Simulation summary

Task: estimate the HSE06 on r2SCAN geometries result for an O atom (bonded to 2 Ga and 1 Zn; 3.07 Å from the defect) at an O vacancy holding two H (charge +2; as one H on metal and a hydroxyl; the missing O was bonded to 1 Ga and 3 Zn; nearest metals Zn at 1.8 Å, Zn at 1.9 Å, Zn at 2.7 Å, Ga at 3.1 Å and In at 3.4 Å) in amorphous InGaZnO4 (remark: such values missed their lab check; a learned potential made the glass; the sign means little, as η is near 1).
Answer: oxygen-17 quadrupolar coupling C_Q 4.70 MHz